At the rev-vdW-DF2 level, Pt in place of one Al atom 2.2 Å below the Al/Ir-terminated IrAl(110) surface (remark: this method missed its lab check on pure metals) shows a substitution energy (Pt taken from solid Pt, Al returned to solid Al) of 3.10 eV and a segregation energy (from the like site 4.4 Å deep, negative if this site is favored) of -0.34 eV.

At the HISS level, a single H trapped at an O vacancy in amorphous In–Ga–O with an In:Ga cation ratio of 1:1 (site-averaged) (remark: a learned potential made the glass; not checked against measurements; some of its traps are shallow in r2SCAN, and may ionise in a larger cell) shows a transition level below conduction band (+1/-1) of -0.44 eV and a transition level below conduction band (+1/-1, after any downhill hop at each charge) of -0.52 eV.

According to r2SCAN+rVV10, h-BN-like AlN with 8.33% Sc substitution on the cation sublattice, layers constrained to be planar (epitaxially strained to the (0001) plane of the wurtzite phase at 0% biaxial strain, single Al₄₄Sc₄N₄₈ SQS) has a volume per cation site of 18.87 Å³, a c/a ratio of 1.406 and a mean in-plane stress (positive if tensile) of -33.1 GPa.

At the HSE06 on r2SCAN geometries level, an O atom (neighbours Zn at 1.95 Å (which has 4 O), Zn at 2.15 Å (4 O), In at 2.15 Å (5 O), In at 2.26 Å (5 O); 2.6 Å from the defect) at an O vacancy holding one H (charge +1; as H on metal; the missing O was bonded to 1 In and 3 Zn; nearest metals Zn at 2.0 Å, In at 2.1 Å, Zn at 2.4 Å, Zn at 2.5 Å and Zn at 3.4 Å) in amorphous In-Ga-Zn oxide (In:Ga:Zn = 3:1:2) (remark: such values missed their lab check; a learned potential made the glass) shows a quadrupole coupling C_Q of ¹⁷O of 2.92 MHz and a field-gradient asymmetry η of 0.84.